{"formula": "Cs2VBr6", "sg": "Fm-3m, cubic", "case": "In_V, 1 in 4", "xc": "N12-SX", "total magnetization of the cell [μ_B]": 2, "largest atomic spin magnetic moment [μ_B]": 0.644}
{"formula": "AuGa2Se4", "sg": "P-42m, tetragonal", "case": "Si_Ga, 1 in 8", "xc": "r2SCAN meta-GGA", "substitution energy E_sub [eV]": 0.24}
{"formula": "Rb2LiAlH6", "sg": "Fm-3m, cubic", "case": "(110) slab, 11.3 Å film", "xc": "PBEsol+D3(BJ)", "CBM depth below vacuum [eV]": 2.08}
{"formula": "MgSn2O3", "sg": "Pmm2, orthorhombic", "case": "2D sheet, 1 layer", "xc": "HSE06+D3", "remark": "doubtful", "CBM depth below vacuum [eV]": 1.46}
{"formula": "MgNbOsGa", "sg": "F-43m, cubic", "case": "(110) slab, 11.0 Å film", "xc": "MACE-MPA-0 (machine-learned potential)", "surface energy per unit area [J/m2]": 1.57}
{"formula": "Pd6Cu2B", "sg": "Fm-3m, cubic", "case": "Ag_Pd, 1 in 24", "xc": "r2SCAN meta-GGA", "remark": "doubtful", "N(E) within ~0.4 eV of EF [states/eV per atom]": 0.475}
{"formula": "ordered Cd0.6Hg0.4Se", "sg": "Imm2, orthorhombic", "xc": "HSE06 hybrid DFT", "atomic volume [Å3/atom]": 29.2}
{"formula": "MgCdZn5O7", "sg": "R3m, rhombohedral", "case": "neutral Cd_Zn (site 1 of 5), 42-atom cell, from the pure elements", "xc": "DFT-LDA", "remark": "doubtful: it includes the strain energy of another functional's geometry", "E_f [eV]": 1.13}